Calculated properties

Within r2SCAN+rVV10, tetragonal ordered InAs0.5P0.5 [P-4m2, #115] is found to have an elastic modulus c11 of 114 GPa, an elastic modulus c12 of 29.9 GPa, an elastic modulus c13 of 51.9 GPa, an elastic modulus c33 of 91.8 GPa, an elastic modulus c44 of 41.6 GPa and an elastic modulus c66 of 20.1 GPa.

Within DFT-r2SCAN, monoclinic Zr3Ni4Al2 [C2/m, #12] is found to have an elastic modulus c44 of 75.0 GPa, an elastic modulus c55 of 51.6 GPa, an elastic modulus c66 of 48.8 GPa, an elastic modulus c15 of -1.6 GPa, an elastic modulus c25 of -7.3 GPa and an elastic modulus c35 of 20.6 GPa.

Within DFT-r2SCAN, orthorhombic Pd4PtIn [Cmmm, #65] is found to have an elastic modulus c11 of 218 GPa, an elastic modulus c12 of 171 GPa, an elastic modulus c13 of 156 GPa, an elastic modulus c22 of 215 GPa, an elastic modulus c23 of 162 GPa and an elastic modulus c33 of 218 GPa.

triclinic CuC6O6S2F4·6H2O [P-1, #2] was studied in r2SCAN+rVV10, where its elastic modulus c44 equals 6.9 GPa, its elastic modulus c55 equals 14.8 GPa, its elastic modulus c66 equals 9.3 GPa, its elastic modulus c14 equals -6.9 GPa, its elastic modulus c15 equals 7.3 GPa and its elastic modulus c16 equals -0.9 GPa.

MoNF3 [P-1] was studied in r2SCAN+rVV10, where its elastic modulus c11 equals 31.6 GPa, its elastic modulus c12 equals 11.0 GPa, its elastic modulus c13 equals 13.6 GPa, its elastic modulus c22 equals 70.0 GPa, its elastic modulus c23 equals 22.9 GPa and its elastic modulus c33 equals 35.9 GPa.

Within r2SCAN+rVV10, monoclinic ordered MgSnAs1.5P0.5 [C2, #5] is found to have an elastic modulus c11 of 91.5 GPa, an elastic modulus c12 of 46.6 GPa, an elastic modulus c13 of 33.2 GPa, an elastic modulus c22 of 80.8 GPa, an elastic modulus c23 of 45.8 GPa and an elastic modulus c33 of 91.0 GPa.

orthorhombic CaSn2Te4 [Cmcm, #63] was studied in r2SCAN+rVV10, where its elastic modulus c11 equals 56.8 GPa, its elastic modulus c12 equals 23.4 GPa, its elastic modulus c13 equals 25.1 GPa, its elastic modulus c22 equals 51.3 GPa, its elastic modulus c23 equals 27.6 GPa and its elastic modulus c33 equals 103 GPa.

Within DFT-r2SCAN, hexagonal GaAl2C [P63/mmc, #194] is found to have an elastic modulus c11 of 269 GPa, an elastic modulus c12 of 78.3 GPa, an elastic modulus c13 of 21.2 GPa, an elastic modulus c33 of 260 GPa and an elastic modulus c44 of 23.1 GPa.